{"compound": "cubic BAs", "space_group": "F-43m", "system": "C on As's site next to C on As's site, charge 0, Cs symmetry, local vibrational mode: the 9th highest of 12 found about its light atoms, in a phonon gap", "method": "DFT (r2SCAN)", "remark": "the structure may be metastable in r2SCAN; further local modes may be missing", "angle of the motion from a ⟨100⟩ direction (for the defect's C with the longer distance to its nearest B) [degrees]": 27}